PBE run on ordered In0.25Al0.75As (R3m), +1.6% equibiaxial strain in (0001) finished: electron effective mass = 0.06 electron masses
PBE run on ordered Zr0.25Ti0.75O2 (P1) finished: longest distance from O to its first shell of neighbours = 2.188 Å
LDA run on SrCdSbF (P4/nmm) finished: hole mass (harmonic mean over directions) = 0.290 m_e
GFN1-xTB (tight binding) run on ordered Si0.125Ge0.875 (P-43m), +1.6% equibiaxial strain in (111) (remark: without LO-TO splitting) finished: highest zone-center phonon = 301 cm⁻¹